- Ta2Nb4C3 [C2/m], C2/m order with 39% unlike pairs: DFT (PBEsol) ΔH_f -0.6 eV atom⁻¹
- vacancy-ordered double perovskite Cs₂SnBr₆: PET-OMat-S+D3(BJ) (machine-learned potential) ΔH_f -1.6 eV atom⁻¹
- Mn₂PtPd₅ [P4/mmm]: rSCAN (remark: doubtful: it includes the strain energy of another functional's geometry) ΔH_f -0.4 eV atom⁻¹
- hexagonal Ti₃Sn: rSCAN (remark: doubtful: it includes the strain energy of another functional's geometry) ΔH_f -0.3 eV atom⁻¹
- Sr5W5Si6 [Cm]: DFT (PBEsol) ΔH_f 0.2 eV atom⁻¹
- AgCuIn₂ [Pmm2]: WC (remark: doubtful: it includes the strain energy of another functional's geometry) ΔH_f 0.1 eV atom⁻¹
- Ti₂TaWN₄ [P3m1]: SCAN (remark: doubtful: it includes the strain energy of another functional's geometry) ΔH_f -1.3 eV atom⁻¹
- SrGa₂O₄ [Cc]: MACE-MPA-0 (machine-learned potential) ΔH_f -2.4 eV atom⁻¹